DFT results

crystal; functional; ΔE_f referenced to the same atom in the Si crystal [eV]; energy change ΔE of the diffusion jump [eV]
Si diffusion at the SiO2/Si(001) interface via the O–Si⁴⁺–O path (model A, hop around site 18, ∠Si–O–Si = 144° and 154°); HSE06 (CP2K, on a learned potential's structure); 2.88; 1.18